Calculated properties

crystal  space group  case  functional  remark  result
Al5NiMo2  P4/mmm  -  DFT (r2SCAN)  -  electronic DOS in a window of about ±0.4 eV centered on the Fermi energy 0.635 states/eV per atom
AuNiTe4  P2/m  As(Au), 1-in-4 replacement  DFT (PBEsol)  -  electronic DOS in a window of about ±0.4 eV centered on the Fermi energy 0.509 states/eV per atom
MoZr2Si6  C222  neutral V(Si) (next to 3 Mo, 5 Si and 2 Zr), 36-atom simulation cell  DFT-LDA  -  electronic DOS in a window of about ±0.4 eV centered on the Fermi energy 0.373 states/eV per atom
Al5N2AsSb2  Imm2  -  TASK  -  electronic DOS in a window of about ±0.4 eV centered on the Fermi energy 0.192 states/eV per atom
Ti6Co7  R-3m  -  DFT (r2SCAN)  doubtful  electronic DOS in a window of about ±0.4 eV centered on the Fermi energy 1.054 states/eV per atom; spin polarization around the Fermi energy -19.66 %; largest on-site spin moment 1.591 μB
Al6Cu2CoIr  P3m1  Ni(Cu) (next to 8 Al and 3 Co), 12.5% Ni substitution  hybrid DFT (HSE06)  -  electronic DOS in a window of about ±0.4 eV centered on the Fermi energy 0.213 states/eV per atom
Rh3NiZn4  P4/mmm  Ag substituting for Rh (8-fold site), 1 in 12  DFT (PBEsol)  doubtful  electronic DOS in a window of about ±0.4 eV centered on the Fermi energy 0.544 states/eV per atom
Ag4Hf  I4/mmm  -  DFT (PBEsol)  doubtful: it relaxed to a cell whose proportions differ from the given one's by over 8%  electronic DOS in a window of about ±0.4 eV centered on the Fermi energy 0.521 states/eV per atom
Ni3Pt2  I4/mmm  Ga(Pt), 1-in-10 replacement  DFT (r2SCAN)  -  electronic DOS in a window of about ±0.4 eV centered on the Fermi energy 1.050 states/eV per atom; spin polarization around the Fermi energy -60.02 %; total magnetization of the cell 13.55 μB; largest on-site spin moment 0.852 μB
CrScO4  I41/amd  Mn(Cr), 1-in-6 replacement  DFT (r2SCAN)  -  electronic DOS in a window of about ±0.4 eV centered on the Fermi energy 0.275 states/eV per atom; largest on-site spin moment 1.571 μB
Pt3Ag  P-6m2  neutral N interstitial, 36-atom cell  HSE12s  -  electronic DOS in a window of about ±0.4 eV centered on the Fermi energy 0.646 states/eV per atom
L21 AlCo2Ti  -  Mn(Ti), 1-in-8 replacement  DFT (r2SCAN)  -  electronic DOS in a window of about ±0.4 eV centered on the Fermi energy 0.348 states/eV per atom; spin polarization around the Fermi energy 80.52 %; total magnetization of the cell 11 μB; largest on-site spin moment 3.243 μB
SrMgCu2  P63/mmc  neutral Sr vacancy, 32-atom cell  HSEsol  -  electronic DOS in a window of about ±0.4 eV centered on the Fermi energy 0.401 states/eV per atom
Ti3NbO8  Cm  -  OFR2  -  electronic DOS in a window of about ±0.4 eV centered on the Fermi energy 0.532 states/eV per atom
In3AgRh2Y3  P-62m  Pb(In), 11.1% Pb substitution  optB88-vdW  -  electronic DOS in a window of about ±0.4 eV centered on the Fermi energy 0.617 states/eV per atom
PtSn3S5Te3  Cm  -  r2SCAN+D3(BJ)  -  electronic DOS in a window of about ±0.4 eV centered on the Fermi energy 0.172 states/eV per atom